Calculated properties

amorphous In-Ga-Zn oxide (In:Ga:Zn = 3:1:1), 42 In atoms, defect-free, quenched sample 1; LAK on r²SCAN geometries (remark: such values missed their lab check, which had only other elements; a learned potential made the glass); avg. ¹¹⁵In QCC magnitude (C_Q, all sites) 184 MHz; average absolute nuclear quadrupole coupling constant (C_Q) of ¹¹⁵In for the 21 sites with 5-fold oxygen coordination 179 MHz; average absolute nuclear quadrupole coupling constant (C_Q) of ¹¹⁵In for the 20 sites with 6-fold oxygen coordination 182 MHz
clean Al(111), surface Al atom (bonded to 8 Al, and to 2 O of the adsorbate; 0.2 Å above the adsorbate-free surface's top heavy atom) beside reacted O2 (split into 2 × O (on Al)), coverage 0.91 per nm²; r²SCAN+rVV10 (remark: other products may be lower); minimum Al–Al bond length 2.77 angstrom; longest Al-Al bond distance 3.00 angstrom; interatomic distance of the Al-O bond (substrate to adsorbate) 1.82 angstrom
splitting of Si(OSiH3)3–CH3 (a cluster mimicking low-k organosilica) at the Si–C bond by OH⁻ under aqueous conditions, 3 further explicit waters, etchant at 1 mol/L, associative path; PBE0-D3(BJ)/SMD//B3LYP-D4 (remark: this method missed its lab check; B3LYP-D4 and ωB97M-V disagree, so the saddle may be misplaced); Gibbs free energy of activation ΔG‡ at 25 °C for the greatest climb from the reactants or any previously reached minimum 141.9 kJ/mol; base-10 logarithm of the per-bond Eyring rate in s⁻¹ at 25 °C and an etchant concentration of 1 mol L⁻¹ -12.1
F⁺ elimination from PF4⁺ in vacuum to yield PF3; ωB97M-V//ωB97X-D3(BJ) (remark: not checked against measurements); reaction energy for dissociation at 0 K 12.17 eV